[GGA-PBEsol] phi-AgIn2, Al dopant on an In site, Al doping level: 25%: density of states within about 0.4 eV of the Fermi level = 0.374 states/eV per atom
[GGA-PBEsol] CCaNNi (No. 129), B dopant on a N site, 1 out of 8: substitution energy = 3.38 eV